Calculated properties

When the (0001) surface of GeSiO4 in P3121 (ending in O over Ge, from the bulk band edges) is calculated with DFT-HSE06, the electron affinity (EA) is 4.82 eV. When SrAu<sub>2</sub>SnS<sub>4</sub>(0 1 0) surface in No. 23 (terminated by AuS<sub>2</sub> over SrSn, from the bulk band edges) is calculated with DFT-HSE06, the electron affinity (EA) is 3.96 eV.